compound  space group  method  remark  bulk modulus K [GPa]
orthorhombic Ti3ZnAl2  Cmmm, No. 65  PBEsol  -  120
tetragonal Mo4IrRh3  I4/mmm, No. 139  PET-OMAD-S (machine-learned potential)  -  269
Mo2Ag2Cu  I4mm  HSE06  -  173
rhombohedral NaLaHf2O6  R3, No. 146  r²SCAN  -  153
cubic MgPtSi  F-43m, No. 216  PET-OMAD-S (machine-learned potential)  -  117
rhombohedral As2S2Se  R3m, No. 160  MACE-MPA-0+D3(BJ) (machine-learned potential)  -  36
tetragonal Be2Cd3Te5  I-4m2, No. 119  PET-OMat-S (machine-learned potential)  -  43
rhombohedral Ti3Co4Zn  R-3m, No. 166  PBEsol  -  188
orthorhombic Al4NP3  Amm2, No. 38  MACE-MPA-0 (machine-learned potential)  -  98
tetragonal V2WSi2  P4/mbm, No. 127  MACE-MPA-0 (machine-learned potential)  -  222
RbSnInF6  P1  PET-MAD-S 1.6 (machine-learned potential)  doubtful  20
tetragonal InAl4N5  I-4m2, No. 119  MACE-MPA-0 (machine-learned potential)  -  188
tetragonal ZrTiGe2Sb2  P4mm, No. 99  PBEsol  -  110
tetragonal RhNiZn2  P4/mmm, No. 123  PET-OMat-S (machine-learned potential)  -  159
tetragonal LaZnAl3  I-4m2, No. 119  PBEsol  -  75
orthorhombic In3Ga3As2P4  Pmm2, No. 25  PBEsol  -  70